DFT results

NH2-functionalized α-cristobalite SiO2(101) (4.9 groups nm⁻²), reaction aniline → NHPh* + H* (by N-H scission, opening one of the surface's Si-O bonds), cell footprint 1.63 nm²
functional: r2SCAN+rVV10
remark: the slab has a lower form; the surface is metastable, as it has a lower form
Bader charge of the reacting O atom at the transition state: -1.54 e
Bader charge of the reacting Si atom at the transition state: 3.29 e
Bader charge of the reacting N atom at the transition state: -1.45 e
Bader charge of the reacting H atom at the transition state: 0.61 e

amorphous HfO2 with 6.7 OH/nm², reaction C4H9S* → C4H8 + S* + H* at a full inhibitor layer of butanethiol (bound by BuSH + OH* → C4H9S* + H2O; 3.3 per nm²), cell footprint 1.19 nm²
functional: r2SCAN+rVV10
remark: one patch of a glass that a learned potential made
Bader charge of the reacting O atom at the transition state: -1.31 e
Bader charge of the reacting S atom at the transition state: -1.02 e
Bader charge of the reacting H atom at the transition state: 0.46 e

Al2O3 (amorphous, F coverage 7.2 nm⁻²), etch step *AlF + HCl(g) → *AlF-Cl + H (on 1 O) (HCl splitting its H-Cl bond), at a site with one Al that starts bonded to F at 1.78, O at 1.80, O at 1.88, O at 1.88 and O at 1.88 Å, 1.11 nm² cell
functional: r2SCAN+rVV10
remark: one patch of a glass that a learned potential made; one site of one small amorphous model; the surface is metastable, as it has a lower form; charges from the smooth valence density
Bader charge of the reacting O atom at the transition state: -1.57 e
Bader charge of the reacting Al atom at the transition state: 2.52 e
Bader charge of the reacting Cl atom at the transition state: -0.55 e
Bader charge of the reacting H atom at the transition state: 0.48 e